short-circuited bottom SrRuO3(001) (SrO-terminated) / tetragonal P4mm BaTiO3(001) / top Al(001) capacitor, 17 cation layers ending in TiO2, cubic perovskite SrRuO3 and fcc Al coherently strained to the film, ideal abrupt interfaces, single-domain, P ↓
functional: r2SCAN+rVV10
remark: not checked against measurements
mean out-of-plane polar cation-anion offset in the bulk: 0.14 Å

ferroelectric orthorhombic (Pca2_1) Hf0.5Zr0.5O2(111) sandwiched between short-circuited Pt(111) electrodes, 6 cation planes thick, ordered alloy, fcc Pt strained to fit the film, abrupt single-domain model, polarization counted from cubic fluorite, with Al in place of all the outermost cations and 1/2 O removed for each outermost cation at its top interface, polarized away from the top interface
functional: r2SCAN+rVV10
remark: not checked against measurements
mean out-of-plane polar cation-anion offset in the bulk: 0.17 Å

T-phase (P4mm) PbZr0.5Ti0.5O3 (001) layer between two grounded Ni (001) contacts, 16 cation planes thick, ending in (Zr,Ti)O2 below and PbO above, ordered alloy, fcc Ni strained to fit the film, single domain, polarized away from the top interface
functional: r2SCAN+rVV10
remark: not checked against measurements
mean out-of-plane polar cation-anion offset in the bulk: 0.42 Å